According to GFN1-xTB (tight binding), SnSi4C5 (R3m) has a hole mass (harmonic mean over directions) of 1.523 m_e.
According to r2SCAN, Ga2Cu2SSe3 (C2, No. 5) (remark: doubtful: it includes the strain energy of another functional's geometry) has a formation energy of -0.61 eV per atom.
According to PBE0@PBE, PbZrBa2O6 (P4/mmm, No. 123) (+3% uniaxial strain parallel to [001]) has a theoretical smallest direct gap of 2.556 eV.
At the HSE06@PBE level, Mg4Se3Te (P3m1, No. 156) shows a theoretical band gap of 2.47 eV.
At the PBEsol level, NbTaAg2O6 (R3, No. 146) shows a hole mass (harmonic mean over directions) of 1.627 m_e.
According to LDA, NbMnCa2O6 (P4/mmm, No. 123) has a magnetic moment of 0.34 μB per atom.
At the Stillinger-Weber (force field) level, ZnHg3S4 (Cm) shows a volume of 23.7 Å³ per atom.
At the PBE level, AlGaP2 (P-4m2, No. 115) (+1.6% uniaxial strain parallel to [100]) (remark: without LO-TO splitting) shows a highest zone-center phonon of 423 cm⁻¹.
According to mBJ, high-temperature Ru2Ge3 (+1.5% biaxial strain in (001), no Poisson relaxation) has a theoretical smallest direct gap of 0.291 eV. In the lab, unstrained Ru2Ge3 (tetragonal high-temperature phase, P-4c2) shows a band gap of 0.34 eV (high-temperature phase, gap derived from resistivity, resistivity vs temperature).
At the HSE06 level, ZnAl2P2I2 (Fmm2) (C2 order with 100% unlike pairs) (remark: doubtful: it includes the strain energy of another functional's geometry) shows an energy relative to the C2 order with 50% unlike pairs of -11.69 meV/atom.
At the PBEsol level, Zn5SSe3Te (Imm2, No. 44) (under biaxial strain of +3% in the (001) plane) shows a lattice constant a of 4.139 Å, a lattice constant b of 4.140 Å, a lattice constant c of 27.17 Å, a density of 5.160 g/cm³, a mean distance to the nearest neighbour of 2.457 Å and a shortest distance from Se to its first shell of neighbours of 2.464 Å.
According to PBE, GaAlAsSb (P3m1) has a hole mass (harmonic mean over directions) of 0.134 m_e.
At the PBEsol level, AgCo2Li3O6 (C2/m, No. 12) shows a magnetic moment of 0.03 μB per atom.
At the PBE0+D3(BJ)-ATM level, Ga3InSe3S (P3m1, No. 156) (+1.5% uniaxial strain parallel to [1-100]) shows a theoretical smallest direct gap of 1.891 eV.
According to PBE+D3(BJ), Bi2Sb2P3I3 (Cm, No. 8) has a volume of 30.4 Å³ per atom.
According to PBE, GaCuSSe (Cc, No. 9) has a hole mass (harmonic mean over directions) of 0.205 m_e, a shear modulus (Hill average) of 32.22 GPa and a Young's modulus (Hill average) of 83.33 GPa.
According to rigid-ion Morse (force field), SnSiO4 (C2/c, No. 15) has a volume of 18.4 Å³ per atom.
According to PET-OMat-S (machine-learned potential), HfSnO4 (P21/m) (-0.5% biaxial strain in the (010) plane) has an energy relative to the unstrained cell of 0.463 meV/atom and a mean in-plane stress, positive in tension of -1.256 GPa.
According to optB86b-vdW, Ni3FeZr2 (R-3m, No. 166) has a density of states within about 0.2 eV of the Fermi level of 1.128 states/eV per atom, a spin polarisation near the Fermi level of -29.55 % and a largest spin moment on one atom of 0.944 μB.
At the revTPSS level, ZnZrP (P-62m, No. 189) (remark: doubtful: it includes the strain energy of another functional's geometry) shows a formation energy of -0.70 eV per atom.
According to GW (G0W0 from PBE), LaB3O6 (C2, No. 5) (remark: doubtful) has a theoretical band gap of 9.98 eV.
At the PBE+D3(BJ) level, InCuH2O2 (P-4m2) (at 4 GPa) (remark: doubtful) shows a density of states within about 0.2 eV of the Fermi level of 0.090 states/eV per atom.
According to BLYP, Sn4C9Si3 (P3m1) (+0.8% biaxial strain in the (0001) plane) has a density of states within about 0.4 eV of the Fermi level of 0.155 states/eV per atom.
According to PBE+U, Mn2SeO4 (Fddd) has a magnetic moment of 0.00 μB per atom.